First-principles data

crystal & space group & theory & result \\
\hline
tetragonal LiZnNO$_{4}$ & I$\bar{4}$, No. 82 & GGA-PBEsol & Voigt–Reuss–Hill shear modulus 33.03 GPa; modulus of elasticity (Hill average) 87.55 GPa; elastic tensor component C$_{11}$ 135.4 GPa; elastic tensor component C$_{12}$ 54.99 GPa; elastic tensor component C$_{13}$ 68.04 GPa \\
Mg2ScAg & F-43m & MACE-MPA-0 (machine-learned potential) & Voigt–Reuss–Hill shear modulus 27.87 GPa; modulus of elasticity (Hill average) 72.24 GPa; elastic tensor component C$_{11}$ 77.57 GPa; elastic tensor component C$_{12}$ 49.78 GPa; elastic tensor component C$_{44}$ 44.27 GPa; Poisson's ratio (Voigt–Reuss–Hill average) 0.296 \\